Simulation summary

Ir (C2/m, No. 12) (spin polarisation off) was studied in r2SCAN, where its E_f equals 0.24 eV per atom.

Li₂Ba₂CdTe₂SeF₂ (Imm2, No. 44) was studied in r2SCAN, where its E_f equals -2.21 eV per atom.

HfBeSi (P6₃/mmc, No. 194) was studied in r2SCAN, where its E_f equals -0.68 eV per atom.

W₃TeS₅ (C2/m, No. 12) was studied in r2SCAN+rVV10, where its E_f equals -0.76 eV per atom.

Within r2SCAN, Cu₃SbTe₄ (P4̄3m, No. 215) is found to have an E_f of -0.09 eV per atom.

Sc5GeNb18S36 (P312) was studied in r2SCAN+rVV10, where its E_f equals -1.55 eV per atom.

Ta₃Ga₂N₂ (P6̄m2, No. 187) was studied in r2SCAN, where its E_f equals -0.76 eV per atom.

Fe₅Pt₄ (I4/mmm, No. 139) was studied in r2SCAN, where its E_f equals -0.25 eV per atom.

VNiPt (Cmcm, No. 63) was studied in r2SCAN, where its E_f equals -0.39 eV per atom.

rock-salt CdS (Fm3̄m, No. 225) was studied in PBEsol, where its E_f equals -0.55 eV per atom. Experimentally, CdS (ZnS type) has a formation enthalpy of -162 kJ/mol.

V₇Ru₈Ga₇ (Cmmm, No. 65) was studied in LDA, where its E_f equals -0.33 eV per atom.

Within r2SCAN, Rh₃S₈ (R3̄, No. 148) is found to have an E_f of -0.49 eV per atom.

In₂AlAs₃ (C222₁, No. 20) was studied in r2SCAN+rVV10, where its E_f equals -0.44 eV per atom.

Within r2SCAN+rVV10, La₂O₃ (P6₃mc, No. 186) is found to have an E_f of -3.62 eV per atom. Experiment gives La2O3 (A-type hexagonal, P-3m1) a formation enthalpy of -1790 kJ/mol (298 K).

KLaNiWO₆ (P2₁/m, No. 11) was studied in HSE06, where its E_f equals -2.44 eV per atom.

LiIr₄Al₃ (I4/mmm, No. 139) was studied in r2SCAN+rVV10, where its E_f equals -0.87 eV per atom.

Within r2SCAN+rVV10, InSe₃ (P1, No. 1) is found to have an E_f of -0.36 eV per atom.

Within r2SCAN, Dy₁₅H₄O₁₅F₁₁ (Cm, No. 8) is found to have an E_f of -3.79 eV per atom.

Within r2SCAN+rVV10, ordered Cd₀.₂₅Zn₀.₇₅S (P4̄3m, No. 215) is found to have an E_f of -0.91 eV per atom.

Hg₂Zn₂TeSe₃ (C2, No. 5) was studied in r2SCAN+rVV10, where its E_f equals -0.47 eV per atom.

CuAlCl₄ (I4̄, No. 82) was studied in HSE06, where its E_f equals -1.36 eV per atom.

Within r2SCAN, Tb5SiSe4 (I4/m) is found to have an E_f of -1.91 eV per atom.

Ta2RuAu (P4/nmm) was studied in PBEsol, where its E_f equals -0.21 eV per atom.

Sc₂HfGa (P3̄m1, No. 164) was studied in r2SCAN, where its E_f equals -0.35 eV per atom.